1. BeH (space group C2/m): r2SCAN magnetization M 0.00 μ_B/atom
2. hexagonal NaCuSe (space group P6₃/mmc): HSE06 magnetization M 0.00 μ_B/atom
3. orthorhombic mercuric bromoiodide (HgIBr) (space group I2₁2₁2₁): r²SCAN+rVV10 magnetization M 0.00 μ_B/atom
4. rhombohedral K₄TeSe₂ (space group R3̄m): r²SCAN+rVV10 magnetization M 0.00 μ_B/atom
5. Na2PtSe2 (space group Cmc21): r2SCAN magnetization M 0.00 μ_B/atom
6. hexagonal SrPd₃In₂ (space group P6mm): r2SCAN magnetization M 0.00 μ_B/atom
7. tetragonal BaMg₃SiN₄ (space group I4₁/a): r2SCAN magnetization M 0.00 μ_B/atom
8. rhombohedral LaInH₆ (space group R3̄): r²SCANh magnetization M 0.00 μ_B/atom
9. Bi3IBr (space group C2/m): r²SCAN+rVV10 magnetization M 0.00 μ_B/atom
10. tetragonal Na₂LiGa₃I₁₂ (space group I4̄): r²SCAN+rVV10 magnetization M 0.00 μ_B/atom
11. CuAl2-type dimolybdenum boride: r2SCAN magnetization M 0.00 μ_B/atom
12. monoclinic BeIn₂F₄ (space group P2₁/m): r2SCAN magnetization M 0.00 μ_B/atom
13. rhombohedral MgZnNF (space group R3̄m): r2SCAN magnetization M 0.00 μ_B/atom
14. tetragonal KNi₂As₂ (space group I4/mmm): r²SCAN+rVV10 magnetization M 0.00 μ_B/atom
15. orthorhombic dihydrogen monoxide (H₂O) (space group Cmcm): r²SCAN+rVV10 magnetization M 0.00 μ_B/atom
16. orthorhombic KTlTe₃ (space group Imm2): r²SCAN+rVV10 magnetization M 0.00 μ_B/atom